First-principles data

Q: What does DFT (r2SCAN) give for Ni3Pb [P63/mmc] (remark: without LO-TO splitting)?
A: The highest optical phonon frequency at Γ is 246 cm^-1.

Q: What does DFT (r2SCAN) give for Ag3 Ga1 In2 S6 [C2/m]?
A: The highest phonon frequency at q = 0 for the cell used in the calculation is 384.1 cm^-1 and the energy of mixing ΔE_mix (reference states: AgGaS2 and AgInS2, both in space group R-3m) is 7.295 meV per atom.